Task: estimate the HSE06 hybrid DFT result for the complex formed by Fe on the Ga site and a Ga monovacancy in wurtzite GaN (charge -2, spin 3, about C1 symmetry, nucleus: Ga with 4 N at 1.92 to 1.96 Å, 5.54 Å from the atom with the most spin) (remark: the isotropic part lacks core polarization).
Answer: ⁶⁹Ga principal hyperfine coupling constant (smallest in magnitude) -17.0 MHz, middle principal value of A(⁶⁹Ga) by magnitude -17.3 MHz and ⁶⁹Ga principal hyperfine coupling constant (largest in magnitude) -17.5 MHz

Q: What does HSE06 hybrid DFT give for Co on the Ga site in beta-Ga$_{2}$O$_{3}$ [C2/m] (charge -1, spin 3/2, on the Ga site with 6 O at a mean 2.00 Å, about Cs symmetry, nucleus: Ga with 4 O at 1.84 Å, 3.26 Å from the atom with the most spin) (remark: the isotropic part lacks core polarization)?
A: The ⁶⁹Ga principal hyperfine coupling constant (smallest in magnitude) is 1.98 MHz, the middle principal value of A(⁶⁹Ga) by magnitude is 2.60 MHz and the ⁶⁹Ga principal hyperfine coupling constant (largest in magnitude) is 3.69 MHz.